{"compound": "B(O2)(OH)3²⁻ (aq)", "system": "tetrahedral, singlet, ligand bound by 1 O; ligand, in any protonation state: peroxide", "method": "ωB97M-V/SMD//B3LYP-D4 with no outer waters", "Wiberg bond index between B and the ligand O atom": 0.73, "minimum boron–hydroxide Wiberg bond index": 0.75, "maximum B–OH Wiberg bond index": 0.79}
{"compound": "B(HO2)(OH)3⁻ (aq)", "system": "tetrahedral, singlet, ligand bound by 1 O, protonated at O; ligand, in any protonation state: peroxide", "method": "ωB97M-V/SMD//B3LYP-D4 with no outer waters", "Wiberg bond index between B and the ligand O atom": 0.65, "minimum boron–hydroxide Wiberg bond index": 0.79, "maximum B–OH Wiberg bond index": 0.80}